DFT results

Formula  Symmetry  Case  Functional  Result
CdGa2SnAs4(102) surface  I-42m, tetragonal  -  the study of adsorption in BEEF-vdW (on RPBE's structures)  standard deviation σ_BEEF of the binding energy of adsorbed OH 0.20 eV; standard deviation σ_BEEF of the binding energy of adsorbed OOH 0.35 eV; Bayesian error estimate σ for the difference in OH and OOH adsorption energies (BEEF-vdW) 0.19 eV
Cu13Ga2(03-1) surface  P-1, triclinic  -  the study of adsorption in BEEF-vdW (on RPBE's structures)  standard deviation σ_BEEF of the binding energy of adsorbed OH 0.22 eV; standard deviation of the chlorine adsorption energy over the BEEF-vdW ensemble 0.13 eV; σ_BEEF-vdW(ΔE_ads(Cl) − ΔE_ads(OH)) 0.17 eV
Y2Ni5Cu5(001) surface  Pmmm, orthorhombic  -  the study of adsorption in BEEF-vdW (on RPBE's structures)  standard deviation σ_BEEF of the binding energy of adsorbed OH 0.32 eV; standard deviation of the chlorine adsorption energy over the BEEF-vdW ensemble 0.22 eV; σ_BEEF-vdW(ΔE_ads(Cl) − ΔE_ads(OH)) 0.13 eV
AlB2-type ZrB2(0001) surface  -  slab: large  the study of adsorption in BEEF-vdW (on RPBE's structures)  standard deviation σ_BEEF of the binding energy of adsorbed OH 0.30 eV
AgAuZn2(110) surface  Fm-3m, cubic  -  the study of adsorption in BEEF-vdW (on RPBE's structures)  standard deviation σ_BEEF of the binding energy of adsorbed OH 0.32 eV; standard deviation of the chlorine adsorption energy over the BEEF-vdW ensemble 0.27 eV; σ_BEEF-vdW(ΔE_ads(Cl) − ΔE_ads(OH)) 0.14 eV
orthorhombic TiNiSi(210) surface  Pnma, orthorhombic  slab: large  the study of adsorption in BEEF-vdW (on RPBE's structures)  standard deviation σ_BEEF of the binding energy of adsorbed OH 0.22 eV